First-principles data

BLYP gives the Ga_Zn defect in La2FeZnC in P4/mmm (1 out of 6) (remark: doubtful: the cells may be in different spin or electronic states, so their differences needn't come from the stated change) a density of states within about 0.4 eV of the Fermi level of 0.710 states/eV per atom, a spin polarisation near the Fermi level of -9.55 %, a net spin moment of the cell of 2.485 μB and a largest spin moment on one atom of 0.966 μB. rev-vdW-DF2 predicts that the Ga_Sn defect (site 2 of 2) in ZrNbSn2S8 in Pm (1 out of 8) has a density of states within about 0.4 eV of the Fermi level of 0.200 states/eV per atom. HSE06 gives W2MoPd in P4/nmm (remark: doubtful: the average over energy may be far from the value at the Fermi level itself, and can even change the other way) a density of states within about 0.4 eV of the Fermi level of 0.578 states/eV per atom. r²SCAN+rVV10 predicts that the Zr_W defect in WTi2VC4 in P-1 (1 out of 4) has a density of states within about 0.4 eV of the Fermi level of 0.369 states/eV per atom. PBEsol gives the Se_Ge^{0} defect in Ni3GeSe4 in I-42m (supercell of 32 atoms) a density of states within about 0.4 eV of the Fermi level of 0.735 states/eV per atom. rVV10 gives 4H-NbSe2 a density of states within about 0.4 eV of the Fermi level of 0.756 states/eV per atom. HISS predicts that the Va_Ti^{0} defect (next to 10 Al and 2 Ti) in Ti3TaPt2Al6 in Imm2 (supercell of 24 atoms) (remark: doubtful: the average over energy may be far from the value at the Fermi level itself, and can even change the other way) has a density of states within about 0.4 eV of the Fermi level of 0.437 states/eV per atom. HSEsol+SOC gives the Hf_Nb defect (next to 3 C and 3 N) in Nb2MoCN2 in P3m1 (1 out of 8) a density of states within about 0.4 eV of the Fermi level of 0.198 states/eV per atom. PBEsol gives VZn3Ga3 in R-3m a density of states within about 0.4 eV of the Fermi level of 0.288 states/eV per atom. WC gives Ba2TiNbO6 in Fm-3m a density of states within about 0.4 eV of the Fermi level of 0.219 states/eV per atom. HSE06 predicts that the Sn_In defect in MnCo2InN in P2/m (1 out of 6) (remark: not the ground state; doubtful: the cells may be in different spin or electronic states, so their differences needn't come from the stated change) has a density of states within about 0.4 eV of the Fermi level of 0.165 states/eV per atom, a spin polarisation near the Fermi level of 31.86 % and a net spin moment of the cell of 37 μB. HSE06 gives MnV3Cr3Ru in Pmmm (remark: doubtful: a missing or small moment may come from starting with too little spin, or none) a density of states within about 0.4 eV of the Fermi level of 0.419 states/eV per atom, a shear modulus (Hill average) of 143.0 GPa and a Young's modulus (Hill average) of 365.6 GPa. rMS-RPBEl gives CaMg2Ir in Cmcm a density of states within about 0.4 eV of the Fermi level of 0.425 states/eV per atom. PBEsol gives Mg2CoIrSn2 in P-4m2 a density of states within about 0.4 eV of the Fermi level of 0.529 states/eV per atom, a shear modulus (Hill average) of 30.03 GPa, a Young's modulus (Hill average) of 80.85 GPa, an energy of mixing from MgCoSn and MgIrSn in the P4/nmm structure of 8.149 meV/atom and a Poisson's ratio (Hill average) of 0.346. OFR2 predicts that Sr2Pd6Ge3 in P31m has a density of states within about 0.4 eV of the Fermi level of 0.495 states/eV per atom. r²SCAN+SOC predicts that Ag substituting for Rh in BaRh2Zn in R-3m (25% Ag) has a density of states within about 0.4 eV of the Fermi level of 0.548 states/eV per atom.